DFT results

We ran DFT-PBE on BaHf₂O₅ in C2/m (on the lattice of BaTi2O5) and found that its calculated energy gap is 3.43 eV.
We ran DFT-r2SCAN on SrAl2SnO6 in I-42m and found that its calculated energy gap is 1.44 eV.
When Ti₂CN in Imm2 is calculated with vdW-DF-cx, the calculated energy gap is 0.00 eV.
When rock-salt LaN in Fm-3m is calculated with rev-vdW-DF2, the calculated energy gap is 0.00 eV.
When a sheet of SnSTe is calculated with revPBE+SOC, the calculated energy gap is 0.00 eV.
We ran GFN1-xTB (tight binding) on GeSi₃C₃Sn in P3m1 (-0.8% uniaxial strain along [11-20]) and found that its calculated energy gap is 0.00 eV.
When Ti₄MoN₅ in C2/m is calculated with SCAN, the calculated energy gap is 0.00 eV.
When LiNaClBr in R3m (-1.5% biaxial strain in the (0001) plane) is calculated with PBE0@PBE, the calculated energy gap is 6.36 eV.
When L10 AuAg (+3% uniaxial strain along [100]) is calculated with PBE+D3(BJ), the calculated energy gap is 0.00 eV.
When LiNiO6Br in P312 is calculated with DFT-PBE, the calculated energy gap is 1.00 eV.
We ran DFT-HSE06 on TiO₂ in P4₂/nmc (on the lattice of HfO2) and found that its calculated energy gap is 3.27 eV. In the lab, unstrained TiO2 (phase not stated) shows a band gap of 3.05 eV (at T above 800 K).
We ran HSE06@PBE on Cs₂HBr in P4/mmm and found that its calculated energy gap is 3.80 eV.
When Na₂HCl in R-3m (+1% biaxial strain in the (10-10) plane, other dimensions held) is calculated with PBEsol+D3(BJ), the calculated energy gap is 3.98 eV.
When HfS2 in Fm-3m is calculated with SCAN, the calculated energy gap is 0.00 eV. As measured, HfS2 (P-3m1) has a band gap of 1.9 eV.
When ordered Sc₀.₅In₀.₅N in P2/m is calculated with DFT-HSE06, the calculated energy gap is 2.36 eV.
When Zn₂InAl₃O₈ in Cm is calculated with HSE06@PBE, the calculated energy gap is 3.32 eV.